DFT results

Q: What does r2SCAN on HSE06 geometries give for the nitrogen-zirconium pair (N_O–Zr_La) in hexagonal La₂O₃ (charge +3, spin 1/2, on the O site with 4 La at a mean 2.39 Å, about C1 symmetry, nucleus: La with 7 O at 2.32 to 2.75 Å and 1 N at 3.26 Å, 3.26 Å from the atom with the most spin) (remark: the isotropic part lacks core polarization)?
A: The ¹³⁹La isotropic hyperfine coupling constant is 17.4 MHz and the axial component T of the ¹³⁹La A-tensor (A∥ = a_iso + 2T) is 6.03 MHz.